DFT results

The reaction Si2H6(g) → SiH3* + SiH3* (dissociative adsorption; the two halves go to neighbouring atoms of two dimers in one row) at whichever two nearby dimer atoms give the lowest path (bare Ge and bare Ge) on clean Si(001)-2×1 with its outermost two layers replaced by Ge (2.36 nm² cell) was studied in transition-state theory on r2SCAN+rVV10 (remark: this method missed its lab check on barriers), where its decadic logarithm of the rate per available site in 1/s, from the gas phase over the barrier, at 1 Torr and 400 °C equals -1.6, its decadic logarithm of the rate per available site in 1/s, from the gas phase over the barrier, at 1 Torr and 600 °C equals -0.9, its decadic logarithm of the rate per available site in 1/s, from the gas phase over the barrier, at 1 Torr and 800 °C equals -0.4, its decadic logarithm of the rate per available site in 1/s, from the gas phase over the barrier, at 1 Torr and 1000 °C equals 0.0, its log10(k/s⁻¹) from the adsorbed state at 400 °C equals 5.1 and its log10(k/s⁻¹) from the adsorbed state at 600 °C equals 6.6. Within transition-state theory on HSE06-D3(BJ)//r2SCAN+rVV10, the etch step (*Si)3SiH + HCl(g) → (*Si)2SiHCl + *SiH (HCl breaking the Si-Si back bond) on (111) surface of silicon with one H atop every top-layer Si atom (1.15 nm² cell) (remark: r2SCAN+rVV10 missed its lab check on barriers) is found to have a log10 of the rate in s⁻¹ at which a free site reacts over the barrier with the gas at 1 Torr, 25 °C of -25.1, a log10 of the rate in s⁻¹ at which a free site reacts over the barrier with the gas at 1 Torr, 250 °C of -13.0, a log10 of the rate in s⁻¹ at which a free site reacts over the barrier with the gas at 1 Torr, 600 °C of -6.4, a log10(k/s⁻¹) from the adsorbed state at 25 °C of -18.8 and a log10(k/s⁻¹) from the adsorbed state at 250 °C of -5.7. Within transition-state theory on HSE06-D3(BJ)//r2SCAN+rVV10, the reaction SiF4(g) → SiF3* + F* (dissociative adsorption; SiF3 goes to the C atom and F to the Si atom) at two bonded surface atoms (bare Si and bare C) on otherwise hydrogen-covered 4H-SiC(11-20) (1.07 nm² cell) (remark: r2SCAN+rVV10 missed its lab check on barriers) is found to have a decadic logarithm of the rate per available site in 1/s, from the gas phase over the barrier, at 1 Torr and 1100 °C of 2.7, a decadic logarithm of the rate per available site in 1/s, from the gas phase over the barrier, at 1 Torr and 1350 °C of 2.7, a decadic logarithm of the rate per available site in 1/s, from the gas phase over the barrier, at 1 Torr and 1600 °C of 2.7 and a log10(k/s⁻¹) from the adsorbed state at 1100 °C of 11.0. The etch step (*CH2)(*O)2SiF + HF(g) → (*CH2)(*O)SiF2 + *OH (HF breaking the Si-O back bond; CH2 in place of one of the site's O neighbours) on α-cristobalite SiO2(101) surface with 4.9 single silanols/nm² (1.63 nm² cell) was studied in transition-state theory on rev-vdW-DF2//r2SCAN+rVV10 (remark: r2SCAN+rVV10 missed its lab check on barriers), where its log base 10 of the number of barrier crossings per second per open site from the gas at 250 °C and 1 Torr equals -6.5, its log base 10 of the number of barrier crossings per second per open site from the gas at 600 °C and 1 Torr equals -2.9, its log10(k/s⁻¹) for barrier crossing from the adsorbed state at 25 °C equals -13.4, its log10(k/s⁻¹) for barrier crossing from the adsorbed state at 250 °C equals -2.2 and its log10(k/s⁻¹) for barrier crossing from the adsorbed state at 600 °C equals 3.7. Within transition-state theory on HSE06-D3(BJ)//r2SCAN+rVV10, the reaction GeH4(g) → GeH3* + H* (dissociative adsorption) at the two atoms of one dimer (bare Ge and bare Ge) on otherwise Cl-covered Ge(001) with a (2×1) reconstruction (2.56 nm² cell) (remark: r2SCAN+rVV10 missed its lab check on barriers) is found to have a decadic logarithm of the rate per available site in 1/s, from the gas phase over the barrier, at 1 Torr and 300 °C of 1.0, a decadic logarithm of the rate per available site in 1/s, from the gas phase over the barrier, at 1 Torr and 400 °C of 1.3, a decadic logarithm of the rate per available site in 1/s, from the gas phase over the barrier, at 1 Torr and 500 °C of 1.6, a log10(k/s⁻¹) from the adsorbed state at 300 °C of 4.5, a log10(k/s⁻¹) from the adsorbed state at 400 °C of 5.7 and a log10(k/s⁻¹) from the adsorbed state at 500 °C of 6.6. Within transition-state theory on rev-vdW-DF2//r2SCAN+rVV10, the etch step *SnF + HF(g) → *SnF-F + H (on 1 O) (HF splitting its H-F bond) on fluorinated rutile SnO2(110), with 4.7 terminal F and 4.7 bridging F per nm² (1.29 nm² cell) (remark: not checked against measurements; sensitive to the slab's thickness) is found to have a log base 10 of the number of barrier crossings per second per open site from the gas at 25 °C and 1 Torr of -18.4, a log base 10 of the number of barrier crossings per second per open site from the gas at 250 °C and 1 Torr of -9.8, a log base 10 of the number of barrier crossings per second per open site from the gas at 600 °C and 1 Torr of -5.1, a log10(k/s⁻¹) for barrier crossing from the adsorbed state at 25 °C of -13.3, a log10(k/s⁻¹) for barrier crossing from the adsorbed state at 250 °C of -2.6 and a log10(k/s⁻¹) for barrier crossing from the adsorbed state at 600 °C of 3.0. Within transition-state theory on RPBE//r2SCAN+rVV10, the etch step (*N)3Si(NH2) + H2O(g) → (*N)3Si(OH) + NH3(g) (H2O replacing NH2) on amorphous Si3N4 with 4.3 NH2 and 4.3 NH per nm² (at the Si that starts bonded to N at 1.72, N at 1.75, N at 1.77 and N at 1.77 Å, whose 1.72 Å bond breaks, 1.16 nm² cell) (remark: r2SCAN+rVV10 missed its lab check on barriers; its edge-sharing tetrahedra may be unusually reactive; one patch of a glass that a learned potential made; one site of one small amorphous model; the surface is metastable, as it has a lower form) is found to have a log base 10 of the number of barrier crossings per second per open site from the gas at 25 °C and 1 Torr of -22.9, a log base 10 of the number of barrier crossings per second per open site from the gas at 250 °C and 1 Torr of -12.5, a log base 10 of the number of barrier crossings per second per open site from the gas at 600 °C and 1 Torr of -6.9, a log10(k/s⁻¹) for barrier crossing from the adsorbed state at 25 °C of -15.7 and a log10(k/s⁻¹) for barrier crossing from the adsorbed state at 250 °C of -3.9. Within transition-state theory on HSE06-D3(BJ)//r2SCAN+rVV10, the ligand transfer F* + NbCl5 → Cl* + NbFCl4, which hands Cl to a top Hf atom (originally bonded to 5 F and 3 O) on fluorinated (-111)-oriented slab of monoclinic HfO2 with 18.3 × 10¹⁴ fluorine atoms per cm² (1.31 nm² cell) (remark: r2SCAN+rVV10 missed its lab check on barriers; a higher saddle may lie on the way; the products lie above the transition state; the starting site has a lower form; the surface is metastable, as it has a lower form) is found to have a log10 of the rate in s⁻¹ at which a free site reacts over the barrier with the gas at 1 Torr, 150 °C of 0.9, a log10 of the rate in s⁻¹ at which a free site reacts over the barrier with the gas at 1 Torr, 250 °C of 0.6, a log10 of the rate in s⁻¹ at which a free site reacts over the barrier with the gas at 1 Torr, 350 °C of 0.4, a log10(k/s⁻¹) from the adsorbed state at 150 °C of 3.4, a log10(k/s⁻¹) from the adsorbed state at 250 °C of 5.1 and a log10(k/s⁻¹) from the adsorbed state at 350 °C of 6.2.